Calculated properties

PBE+D3(BJ) predicts that SnMo<sub>2</sub>TaSe<sub>8</sub> (P-6m2) has a formation energy of -0.51 eV/atom.
DFT-PBEsol predicts that Zn<sub>5</sub>MgO<sub>6</sub> (P31m) has a volume of 11.8 Å³/atom.